At the r2SCAN-D4//ωB97X-D3(BJ) level, the gas-phase abstraction Ni(tmeda)Cl2 + CH3 → Ni(CH3N(CH3)CH2CHN(CH3)CH3)Cl2 + CH4 (tmeda: tetramethylethylenediamine) (remark: the same calculation in ωB97M-V missed its lab check on transition metals' reaction enthalpies; spin-contaminated) shows a reaction enthalpy at 298 K of -92.2 kJ/mol.